Computed values

Formula & Symmetry & Case & Functional & Result & measured \\
\hline
15R-silicon carbide & R3m & (0001) biaxial strain, ε = -1.2% & GFN1-xTB (tight binding) & electron effective mass 0.55 m0 & unstrained SiC (15R, R3m): electron mass = 1 m_e \\
GeSSe & P-3m1 & - & PBE+D3(BJ) & V/N 21 Å3/atom & - \\